{"compound": "NaSrAuHgAs2", "space_group": "No. 51", "method": "r2SCAN+rVV10", "ρ [g/cc]": 7.44, "cohesive energy of the solid [eV per atom]": 2.93, "density of states at the Fermi level [per eV per atom]": 0.038}
{"compound": "FeNi2Al3As2", "space_group": "Pc", "method": "r2SCAN meta-GGA", "ρ [g/cc]": 4.83, "energy relative to the most stable decomposition products [meV/atom]": 353, "cohesive energy of the solid [eV per atom]": 3.99, "density of states at the Fermi level [per eV per atom]": 0.35}
{"compound": "Nb2Rh2B3", "space_group": "No. 63", "method": "r2SCAN meta-GGA", "ρ [g/cc]": 8.87, "energy relative to the most stable decomposition products [meV/atom]": 131, "cohesive energy of the solid [eV per atom]": 6.60, "density of states at the Fermi level [per eV per atom]": 0.45}
{"compound": "C13H2", "space_group": "No. 2", "method": "r2SCAN+rVV10", "ρ [g/cc]": 2.00, "cohesive energy of the solid [eV per atom]": 6.98}
{"compound": "LiFe2Pd3Al6", "space_group": "No. 164", "method": "DFT-LDA", "ρ [g/cc]": 6.57, "energy relative to the most stable decomposition products [meV/atom]": 51, "density of states at the Fermi level [per eV per atom]": 0.29}
{"compound": "PrCoH", "space_group": "No. 141", "system": "non-spin-polarized", "method": "r2SCAN meta-GGA", "ρ [g/cc]": 6.63, "density of states at the Fermi level [per eV per atom]": 0.487}
{"compound": "Er4MgMn", "space_group": "F-43m", "method": "r2SCAN meta-GGA", "ρ [g/cc]": 7.71, "density of states at the Fermi level [per eV per atom]": 1.01}
{"compound": "Fe4VSe5", "space_group": "P4/n", "method": "r2SCAN+rVV10", "ρ [g/cc]": 5.38, "energy relative to the most stable decomposition products [meV/atom]": 72, "cohesive energy of the solid [eV per atom]": 4.27}
{"compound": "CrGa4Ge", "space_group": "C2", "method": "r2SCAN meta-GGA", "ρ [g/cc]": 6.05, "energy relative to the most stable decomposition products [meV/atom]": 50, "cohesive energy of the solid [eV per atom]": 3.16, "density of states at the Fermi level [per eV per atom]": 0.13}
{"compound": "CoHf2O5", "space_group": "P21/m", "method": "r2SCAN+U", "ρ [g/cc]": 8.94, "energy relative to the most stable decomposition products [meV/atom]": 28}
{"compound": "Sr2IrSiSe6", "space_group": "P21", "method": "r2SCAN meta-GGA", "ρ [g/cc]": 5.55, "energy relative to the most stable decomposition products [meV/atom]": 57, "cohesive energy of the solid [eV per atom]": 4.25}
{"compound": "B5AsN4", "space_group": "P1", "method": "r2SCAN+rVV10", "ρ [g/cc]": 3.14, "energy relative to the most stable decomposition products [meV/atom]": 76, "cohesive energy of the solid [eV per atom]": 6.45, "density of states at the Fermi level [per eV per atom]": 0.01}